phosphosilicate glass (PSG) with P:Si = 1:8 (Si$_{32}$P$_{4}$O$_{74}$ model), reaction Si-O + CH3OH → Si-OCH3 + H-O of one molecule with one Si-O bond, arithmetic mean across 3 typical bonds | PBE0-D3(BJ) on r2SCAN+rVV10 geometries (remark: barely checked against measurements; the glass is a bond-switching model; probably about 0.2 eV too low, to judge by coupled cluster on molecules) | transition-state energy relative to the gas-phase molecule and pristine glass 1.80 eV | activation energy E$_{a}$ from the lowest-energy pre-reaction state at the bond 2.18 eV
(101)-oriented α-cristobalite SiO$_{2}$ with 4.9 single surface silanol groups per square nanometer, etch step (*NH)SiF2(CH3) + HF(g) + NH3(g) → *NH2 + NH3(g) + SiF3(CH3)(g) (HF breaking the last Si-N back bond, with NH3 as the proton's relay), simulation cell of 1.63 nm² | rev-vdW-DF2//r2SCAN+rVV10 (remark: r2SCAN+rVV10 missed its lab check on barriers; a lower path may exist) | relative TS energy (separated reactants = 0) -1.05 eV | back-reaction barrier from an intermediate 0.26 eV
organosilicate glass (SiCOH) with one methyl group to three Si (modelled as Si30C10O55H30), reaction Si-CH3 + CH3OH → Si-OCH3 + CH4 of one molecule with one Si-CH3 bond, mean over 3 typical bonds | rev-vdW-DF2 on r2SCAN+rVV10 geometries (remark: barely checked against measurements; the glass is a bond-switching model; probably about 0.2 eV too low, to judge by coupled cluster on molecules) | transition-state energy relative to the gas-phase molecule and pristine glass 1.59 eV | activation energy E$_{a}$ from the lowest-energy pre-reaction state at the bond 1.88 eV
glassy Al$_{3}$O$_{3}$N, reaction Al-O + H2 → Al-H + H-O of one molecule with one Al-O bond, single representative site, d(Al–O) = 1.79 Å, attacked Al coordination: 2 O + 2 N, leaving O coordination: 3 Al, ∠Al–O–Al = 119° and 139° to the breaking bond | r2SCAN on r2SCAN+rVV10 geometries (remark: barely checked against measurements; a learned potential made the glass; other bonds change too; probably about 0.2 eV too low, to judge by coupled cluster on molecules; the search is unsure in glasses with a metal; the attacked bond doesn't fully break) | transition-state energy relative to the gas-phase molecule and pristine glass 2.84 eV
3C-SiC(001)-2×1 with H on all other surface sites, reaction H(g) + CH3* → CH2* + H2(g) (abstraction by a radical) at a surface Si atom, H on an adjacent Si, 1.52 nm² surface cell | HSE06-D3(BJ)//r2SCAN+rVV10 (remark: r2SCAN+rVV10 missed its lab check on barriers; a lower path may exist) | saddle-point energy relative to the separated reactants 0.29 eV | backward barrier from the adsorbed products 0.54 eV
glassy InGaZnO$_{4}$, reaction Zn-O + H2S → Zn-SH + H-O of one molecule with one Zn-O bond, one 1.92 Å bond picked as representative, attacked Zn with 4 O and leaving O with 1 Ga + 1 Zn + 1 In at 110°/113° to the bond | r2SCAN on r2SCAN+rVV10 geometries (remark: barely checked against measurements; a learned potential made the glass; other bonds change too; probably about 0.2 eV too low, to judge by coupled cluster on molecules; the search is unsure in glasses with a metal) | transition-state energy relative to the gas-phase molecule and pristine glass 4.50 eV | activation energy E$_{a}$ from the lowest-energy pre-reaction state at the bond 0.34 eV
silicon-rich a-SiN:H ([H] = 13 at.%, cell composition Si$_{52}$N$_{56}$H$_{16}$), reaction Si-N + HBr → Si-Br + H-N of one molecule with one Si-N bond, a single 1.75 Å bond taken as typical, Si under attack has 1 Si–H and 3 Si–N bonds, leaving N bridges 3 Si with angles of 108° and 133° to the attacked bond | r2SCAN+rVV10 (remark: barely checked against measurements; the glass is a bond-switching model; probably about 0.2 eV too low, to judge by coupled cluster on molecules; the highest of 2 saddles) | transition-state energy relative to the gas-phase molecule and pristine glass 2.26 eV | activation energy E$_{a}$ from the lowest-energy pre-reaction state at the bond 0.50 eV
a-SiOCN containing 11 at.% H (Si$_{40}$O$_{40}$N$_{18}$C$_{10}$H$_{14}$ cell), reaction Si-C + HCl → Si-Cl + H-C of one molecule with one Si-C bond, single typical site: bond length 1.88 Å, Si under attack with 2 O and 2 C neighbors, departing C with 2 H and 2 Si neighbors and angles to the bond of 106°, 107° and 120° | r2SCAN on r2SCAN+rVV10 geometries (remark: barely checked against measurements; the glass is a bond-switching model; probably about 0.2 eV too low, to judge by coupled cluster on molecules) | transition-state energy relative to the gas-phase molecule and pristine glass 1.85 eV | activation energy E$_{a}$ from the lowest-energy pre-reaction state at the bond 2.05 eV